Computed values

reaction Me-amd* → CH3NC(CH3)NCH2* + H* on Ru(10-15) precovered with 23.6 B per nm², 1.35 nm² cell, Me-amd: N,N'-dimethylacetamidinate; harmonic transition-state theory on rev-vdW-DF2 (remark: this method missed its lab check on clean surfaces' barriers; the surface itself rearranges; the layer rearranges into a higher form than its reference, and a lower one may exist; the barrier may be far too high, as the path may not begin at the reactant's lowest pose; the search may have missed a lower arrangement of the layer; the barrier may be too low, as DFT didn't follow the whole path); log10 of the forward rate constant in s⁻¹ at 200 °C: 0.2; log10 of the forward rate constant in s⁻¹ at 300 °C: 2.3; log10 of the forward rate constant in s⁻¹ at 400 °C: 3.8